[r²SCAN] TaMoC2 in P-6m2, no. 187, Nb substitutional on Ta, 25% Nb doping: DOS near EF (about ±0.4 eV) = 0.481 states/eV per atom
[r²SCAN] Mo2S3Se in P3m1, no. 156, As substitutional on S (site 3 of 3), site fraction 1/12 (remark: doubtful: it includes the strain energy of another functional's geometry): energy of substitution = 1.90 eV
[SevenNet-l3i5 (machine-learned potential)] Bi5SbAs6 in Cm: heat of formation = 0.05 eV/atom
[GGA-PBEsol] KGeI3 (potassium germanium iodide) in R3m, no. 160: directionally averaged hole effective mass (harmonic mean) = 0.119 m₀, highest phonon frequency at q = 0 for the cell used in the calculation = 165.2 cm^-1
[PBE+D3(BJ)] InGa3N4 in P3m1, no. 156, C substitutional on N (site 3 of 4), 25% C doping (remark: doubtful): total spin magnetic moment of the cell = 0.202 μB, maximum local spin moment = 0.097 μB
[r²SCAN] B20 nickel monosilicide: DOS near EF (about ±0.4 eV) = 0.327 states/eV per atom
[PET-OMat-S (machine-learned potential)] CoAl (cobalt aluminide) in C2/m, no. 12: heat of formation = -0.43 eV/atom; vs observed: CoAl (CsCl type, Pm-3m): formation enthalpy -26.4 kcal/mol, or -0.572 eV/atom
[GGA-PBEsol] HfTi2N3(010) surface in C2/c, no. 15, 4.6 Å thick film: mean NN distance = 2.082 Å, film thickness (nucleus to nucleus) = 2.980 Å, closest atom–atom distance = 2.006 Å
[DFT-LDA] MgBr2 (magnesium bromide), 2D form: unit cell dimension a = 3.757 Å, mean NN distance = 2.635 Å, thickness between the outermost atoms = 2.993 Å, average distance d_avg from Br to the 3 nearest atoms = 2.635 Å
[HSEsol] PdS2 (palladium disulfide), 2D form: IP = 6.33 eV
[GGA-PBE] AlIn2Ga3P6 in Cm (remark: doubtful: it includes the strain energy of another functional's geometry): InGaP2–AlGaP2 mixing energy (Cm endmembers as reference) = 10.85 meV per atom
[r²SCAN] Pt3NiSi4 in Pm, no. 6: DOS near EF (about ±0.4 eV) = 0.271 states/eV per atom
[GGA-PBEsol] WMo2(100) surface in Fmmm, no. 69, 6.3 Å thick film: work function Φ = 4.09 eV
[GGA-PBE] Sc5Al2N7 in C2/m, no. 12 (remark: doubtful: it includes the strain energy of another functional's geometry): heat of formation = -1.63 eV/atom
[GGA-PBEsol] W2MoReSe7S, sheet (remark: doubtful: the cells may be in different spin or electronic states, so their differences needn't come from the stated change): enthalpy of mixing from the two-dimensional end members W2MoReS8 and W2MoReSe8 of the same structure type = 2.468 meV per atom
[HSE] Zn2AsBr(11-20) surface in R3m, no. 160, 8.1 Å thick film: computed min. direct gap = 2.108 eV
[GGA-PBE] InBi (indium bismuthide), thin (100)-oriented layer, thickness ≈ 7 Å: work function Φ = 3.97 eV
[LAK] GeSb2Se2Te2 in R3m, no. 160, 2D form, 1-layer (remark: doubtful): electron affinity = 4.93 eV
[GGA-PBEsol] In2GaPAs2(11-20) surface in P3m1, no. 156, 6.3 Å thick film: electron affinity = 4.57 eV
[GGA-PBEsol] Au2HgSiTe4 in I-42m, no. 121 (remark: doubtful: it includes the strain energy of another functional's geometry): heat of formation = 0.02 eV/atom
[AM05] GeSi2O6 in C2, Al substituting for Si, 25% Al: total spin magnetic moment of the cell = 1 μB, maximum local spin moment = 0.219 μB
[PBE+D3] α-MgH2 in P42/mnm, (001) surface, 15.0 Å film: IP = 5.22 eV
[DFT-LDA] AuCu2AsSeS3 in Cm, no. 8 (remark: doubtful: it includes the strain energy of another functional's geometry): AuCu2AsS4–AuCu2AsSe4 mixing energy (P-42m endmembers as reference) = 1.286 meV per atom
[RPBE] CdSe (cadmium selenide), thin (10-10)-oriented layer, thickness of about 15 Å, with substitution of the outermost Se by S: computed bandgap energy = 1.26 eV